DFT results

* Hf diffusion along the Σ5 (310)[001] symmetric tilt grain boundary in fcc Cu: GGA-PBEsol (remark: the same calculation in r2SCAN missed its lab check; may depend on the cell's width) activation energy including any defect formation (along [001]) 2.00 eV, activation energy including any defect formation (along [1-30]) 2.24 eV, activation energy in the easiest direction minus the bulk's 0.25 eV, activation energy in the easiest direction minus the bulk's, plus the segregation energy -1.27 eV
* C diffusion along the coincidence interface of Ir(111) with N-terminated wurtzite AlN(000-1), commensurate 4:3 interface supercell, rotated 30°, AlN strained 1%/1%: r²SCAN (remark: this method missed its lab check; an idealized interface) activation energy including any defect formation (along [-101]) 0.98 eV, activation energy including any defect formation (along [1-21]) 0.98 eV, activation energy in the easiest direction minus the bulk's -0.57 eV, activation energy in the easiest direction minus the bulk's, plus the segregation energy -2.28 eV